Calculated properties

At the DFT-r2SCAN level, the recoil ejection of GeCl2 from the surface of initially bare Ge(100), with buckled dimers (p(2×2)), then modified (added Cl: 12.5 per nm²) (kick along the outward normal to the group GeCl2 as a whole, which has 2 Ge-Ge bonds to the surface and whose Ge lies 1.46 Å below the highest atom, 1.28 nm² cell at 0 K) shows a mean germanium-germanium bond length to the surface before the kick of 2.51 angstrom, a pre-kick mean Ge-Cl bond length in the group of 2.15 angstrom and a total QTAIM charge of the group prior to recoil of 0.03 e.